When Ge₂PbSi [R3m] is calculated with PET-MAD-S 1.6 (machine-learned potential), the single-crystal elastic constant C44 is 25.72 GPa.
When rubidium auride (RbAu) [Pm3̄m] is calculated with GW (G₀W₀@PBE), the calculated band gap E_g is 1.6 eV.
When TaO2 [I41/amd] is calculated with rev-vdW-DF2, the density of states within about 0.2 eV of the Fermi energy is 0.225 states/eV per atom.
When Ge3Si5 [Cm] is calculated with GGA-PBEsol, the V/N is 21 Å³ per atom.
We ran PET-OMAD-S+D3(BJ) (machine-learned potential) on HfS₅SeSn₂ [Cm] and found that its isotropic shear modulus μ (Hill approximation) is 25.98 GPa, its polycrystalline Young's modulus (Hill) is 64.72 GPa and its Poisson's ratio from the Hill-averaged bulk and shear moduli is 0.246.
When a (100) slab of Al₄As₅Ga [Imm2] (6.1 Å film) is calculated with HSE06@PBE, the calculated band gap E_g is 0.9 eV.
We ran GGA-PBE on the (110) surface of BeZnSe2 [I-42d] (9.7 Å film) and found that its surface energy per unit area is 0.4 J/m^2.
We ran GGA-PBEsol on AlInN₂ [R3̄m] and found that its V/N is 11 Å³ per atom.
We ran r²SCAN on a neutral missing Si atom (next to 4 Si and 8 Ti) in NbSi₄Ti₃ [Pmmm] (32-atom cell, from the pure elements) and found that its E_form is 1.9 eV.
When a (110) film of ScInN2 (about 9 Å thick ({100} on the underlying cubic axes), with Y for the outermost Sc) is calculated with GGA-PBE, the electron work function is 3.3 eV.
We ran GGA-PBE on a two-dimensional crystal of HfS₄V [P2/m] (2 layers) and found that its electron work function is 6.0 eV.
We ran r²SCAN on Zn on the Al site (3-fold site) in Al₅Ba₅Pb [P6̄m2] (1 in 15) (remark: doubtful: the cells may differ in a second way, such as a distortion that only some of them made, so their differences needn't come from the stated change) and found that its unit-cell edge length a is 6.132 Å, its lattice parameter c is 11.13 Å, its average bond length at the dopant site (3 nearest neighbors) is 2.615 Å and its per-atom volume change ΔV/V_0 is 0.434 %.
When a neutral Si vacancy (site 9 of 9) in GeSi3 [P3m1] (36-atom cell) is calculated with GFN1-xTB (tight binding), the calculated energy gap between occupied and unoccupied states is 0.000 eV.
We ran PBE0@PBE on the (11-20) surface of InAl2P2As [P3m1] (4.0 Å film) and found that its CBM depth below vacuum is 3.1 eV.
When a (010) slab of IrMoO₅ [Amm2] (7.9 Å film) is calculated with r²SCAN, the density of states within about 0.2 eV of the Fermi energy is 0.314 states/eV per atom.
When the (100) surface of ZrTiSi2 [Pmn21] (7.4 Å film) is calculated with GGA-PBEsol, the density of states within about 0.2 eV of the Fermi energy is 0.604 states/eV per atom.
We ran GGA-PBEsol on a neutral missing La atom in lanthanum hexaboride (LaB₆) [Pm3̄m] (28-atom cell, B-rich) and found that its E_form is 0.8 eV.
When a two-dimensional crystal of MoSe₃TeW [Pmc2₁] (1 layer) is calculated with PBE+D3(BJ), the mean distance to the closest neighbouring atom is 2.563 Å, the thickness d from the bottommost to the topmost atom is 3.571 Å, the unit-cell edge length a is 3.343 Å and the b lattice parameter is 5.771 Å.
When C₃Ge₂Pb [P3m1] is calculated with GGA-PBE, the density of states within about 0.4 eV of the Fermi energy is 0.217 states/eV per atom.
We ran GW (G₀W₀@PBE) on Li₂NbO₆Ta [R3] and found that its calculated band gap E_g is 5.0 eV.
When the (100) surface of FeMoSi2 [P21] (14.0 Å film) is calculated with GGA-PBEsol, the density of states within about 0.2 eV of the Fermi energy is 0.826 states/eV per atom, the spin polarization ratio near the Fermi energy is -1.52 % and the largest local spin magnetic moment μ_spin is 1.488 μ_B.
We ran GGA-PBE on P on the N site (next to 6 Hf) in Hf₃InN₄ [Pm3̄m] (1 in 16) and found that its density of states within about 0.4 eV of the Fermi energy is 0.284 states/eV per atom.
We ran SevenNet-l3i5 (machine-learned potential) on AlGa₃O₁₂Zn₆ [Pm] and found that its isotropic shear modulus μ (Hill approximation) is 45.52 GPa, its polycrystalline Young's modulus (Hill) is 124.7 GPa, its largest normal-mode wavenumber at the simulation cell's Brillouin-zone center is 687.4 cm^-1 and its mixing energy relative to Zn₃Ga₂O₆ and Zn₃Al₂O₆ in the R3m structure is 13.88 meV/atom.
We ran MS2 on a neutral Al vacancy (site 3 of 4) in a sheet of Al8Te4SeS3 (32-atom cell, from the pure elements) (remark: doubtful: it includes the strain energy of another functional's geometry) and found that its E_form is 1.6 eV.